Computed values

Calculations on CH3C(CH)CH3 surface species on a TaSi2(10-12) slab with silicon termination with optB88-vdW//rev-vdW-DF2 (remark: the same calculation in rev-vdW-DF2 missed its lab check) yield a formation energy (against CH4(g) and H2(g)) of 2.53 eV.
Calculations on interstitial N2 in a-InGaZnO4 (site: beside a void, form at q = 0: N2 molecule, metal bonds: In at 2.54 Å on the first N, none on the second N, EC − EF = 0 eV, reference: N2(g)) with HISS (remark: a learned potential made the glass; not checked against measurements; without dispersion; one site in one model) yield a formation energy (charge 0) of 1.45 eV.
With RPBE//rev-vdW-DF2, we obtain for SiCH3 on the (0001) surface of cobalt (remark: the same calculation in rev-vdW-DF2 missed its lab check) a formation energy (against CH4(g), SiH4(g) and H2(g)) of -0.31 eV.
Calculations on CH2C(O)CHCCH on the (110) surface of molybdenum with rev-vdW-DF2 (remark: this method missed its lab check) yield a formation energy (against CH4(g), H2O(g) and H2(g)) of 2.88 eV.
With rev-vdW-DF2, we obtain for CH3C(CH2)NC adsorbed on the Ni/Si-terminated NiSi(111) surface (remark: this method missed its lab check; the surface itself rearranges) a formation energy (against CH4(g), NH3(g) and H2(g)) of 3.97 eV.
With rev-vdW-DF2, we obtain for PO adsorbed on Si-terminated CoSi2(111) (remark: this method missed its lab check) a formation energy (against H2O(g), PH3(g) and H2(g)) of -1.23 eV.
With DD-PBE0, we obtain for N-doped amorphous In-Zn-O (one N_O, In:Zn = 1:1) (O site with O–In bonds of 2.08, 2.12 and 2.15 Å before defect formation, εF at the CBM, μ = ½E(N2) and ½E(O2)) (remark: a learned potential made the glass; not checked against measurements, and a related check on crystals missed; one site in one model; may include the glass's own relaxation) a formation energy (charge -1) of 3.84 eV.
With HISS, we obtain for an oxygen vacancy near the a-Al2O3/β-Ga2O3(-201) interface (4.4 Å into the amorphous Al2O3 from interface 2, at a site bonded to 3 Al, Fermi level at the VBM of β-Ga2O3, against O2 molecules) (remark: one site in one model; not checked against measurements) a formation energy (charge +1) of 1.64 eV and a formation energy (charge 0) of 7.09 eV.